Q: What does r2SCAN with HSE06 band edges give for TaNi3 deposited on BP (001) (remark: this method failed its lab check)?
A: The n-type Schottky barrier is 1.16 eV and the p-type Schottky barrier is 0.79 eV.

Task: estimate the r2SCAN+rVV10 with HSE06 band edges result for cubic ScAl3 (110)/orthorhombic AlInN2 (100) [wurtzite (11-20)] (remark: this method failed a lab check: a barrier's change between two metals on one substrate).
Answer: n-type Schottky barrier 0.53 eV and p-type Schottky barrier 1.98 eV

Task: estimate the r2SCAN+rVV10 with HSE06 band edges result for hexagonal NbN (10-10)/orthorhombic GeAsSe (001) (remark: this method failed a lab check: a barrier's change between two metals on one substrate).
Answer: n-type Schottky barrier 1.72 eV and p-type Schottky barrier 0.56 eV

Q: What does r2SCAN+rVV10 with HSE06 band edges give for rutile-type RuO2 (101)/scheelite-type SrZnF4 (101) (remark: this method failed a lab check: a barrier's change between two metals on one substrate)?
A: The n-type Schottky barrier is 2.86 eV and the p-type Schottky barrier is 4.80 eV.

Task: estimate the r2SCAN+rVV10 with HSE06 band edges result for C2/m TaSb2(10-1) on F-43m GaP(100) (remark: this method failed a lab check: a barrier's change between two metals on one substrate).
Answer: n-type Schottky barrier 1.41 eV and p-type Schottky barrier 0.80 eV

Task: estimate the r2SCAN with HSE06 band edges result for Nb5Si3 deposited on Ge (001).
Answer: n-type Schottky barrier 0.55 eV and p-type Schottky barrier 0.10 eV

Q: What does r2SCAN+rVV10 with HSE06 band edges give for D0a Cu3Al (001)/rhombohedral ZnGeO3 (0001) (remark: this method failed a lab check: a barrier's change between two metals on one substrate)?
A: The n-type Schottky barrier is 0.44 eV and the p-type Schottky barrier is 4.02 eV.

Q: What does r2SCAN+rVV10 with HSE06 band edges give for Si-ended La2SiO5 (010) (X1 oxyorthosilicate structure) with a Cu (111) overlayer?
A: The n-type Schottky barrier is 2.28 eV.

Task: estimate the r2SCAN with HSE06 band edges result for Ta2Si deposited on AlN (10-10) (remark: this method failed its lab check).
Answer: n-type Schottky barrier 2.64 eV and p-type Schottky barrier 2.97 eV

Q: What does r2SCAN with HSE06 band edges give for Lu deposited on AlAs (001) (remark: this method failed a lab check: a barrier's change between two contacts on one III–V crystal; this method failed a lab check: a barrier's change between two nitrides or other such compounds on Si or Ge)?
A: The n-type Schottky barrier is 0.33 eV and the p-type Schottky barrier is 1.66 eV.

Task: estimate the r2SCAN+rVV10 with HSE06 band edges result for orthorhombic IrSi (011)/tetragonal AgYTe2 (101) (remark: this method failed a lab check: a barrier's change between two metals on one substrate).
Answer: n-type Schottky barrier 0.92 eV and p-type Schottky barrier 0.52 eV

Q: What does r2SCAN+rVV10 with HSE06 band edges give for cubic LaZn (100)/cubic GeTe (100) (remark: this method failed a lab check: a barrier's change between two metals on one substrate)?
A: The n-type Schottky barrier is 0.34 eV and the p-type Schottky barrier is -0.06 eV.

Task: estimate the r2SCAN+rVV10 with HSE06 band edges result for Fm-3m Co2MnSn(110) on Fd-3m ZnAl2O4(110) (remark: this method failed a lab check: a barrier's change between two metals on one substrate).
Answer: n-type Schottky barrier 2.57 eV and p-type Schottky barrier 3.47 eV

Q: What does r2SCAN with HSE06 band edges give for PtBi deposited on Si (001) (remark: this method failed its lab check)?
A: The n-type Schottky barrier is 0.69 eV and the p-type Schottky barrier is 0.43 eV.

Task: estimate the r2SCAN with HSE06 band edges result for NiAs deposited on InAlAs2 (110) (remark: this method failed a lab check: a barrier's change between two contacts on one III–V crystal; this method failed a lab check: a barrier's change between two nitrides or other such compounds on Si or Ge).
Answer: n-type Schottky barrier 0.47 eV and p-type Schottky barrier 0.89 eV

Task: estimate the r2SCAN+rVV10 with HSE06 band edges result for cubic Laves phase YRh2 (110)/cubic AlP (110) (remark: this method failed a lab check: a barrier's change between two metals on one substrate).
Answer: n-type Schottky barrier 0.73 eV and p-type Schottky barrier 1.54 eV